formula; system; functional; remark; result
a-SiO2 slab with 4.1 surface OH per nm²; "reaction O-[C2H6ClSi]* + MoCl5 → O-MoCl4* + [C2H6ClSi]Cl at a full inhibitor layer of dichlorodimethylsilane (bound by SiMe2Cl2 + H* → SiC2H6Cl* + HCl; 2.8 per nm²), 1.45 nm² cell, gas at 10 Pa"; transition-state theory on HSE06-D3(BJ)//r2SCAN+rVV10; "not checked against measurements; an unconfirmed saddle; one patch of a glass that a learned potential made; the slab has a lower form; with estimated vibrations"; "log10 of the net rate per site in s⁻¹, ignoring competing reactions (250 °C) -21.9; log10 of the net rate per site in s⁻¹, ignoring competing reactions (400 °C) -17.5; log10 of the net rate per site in s⁻¹, ignoring competing reactions (550 °C) -14.6"
β-Si3N4(0001) with 6.0 OH and 6.0 NH per nm²; "reaction O-H* + Ru(tmm)(CO)3 → O-Ru(CO)3(tmm·H)* (Ru(tmm)(CO)3 = tricarbonyl(trimethylenemethane)ruthenium) at a full inhibitor layer of bis(dimethylamino)dimethylsilane (bound by SiMe2(NMe2)2 + H* → SiC4H12N* + C2H7N; 2.0 per nm²), 1.50 nm² cell, gas at 10 Pa"; transition-state theory on rev-vdW-DF2//r2SCAN+rVV10; "not checked against measurements; a structure isn't fully relaxed; from a constrained structure, not a true saddle; the final products' energy is unknown; the slab has a lower form; with estimated vibrations"; "log10 of the net rate per site in s⁻¹, ignoring competing reactions (150 °C) -46.8; log10 of the net rate per site in s⁻¹, ignoring competing reactions (250 °C) -38.0; log10 of the net rate per site in s⁻¹, ignoring competing reactions (350 °C) -32.0"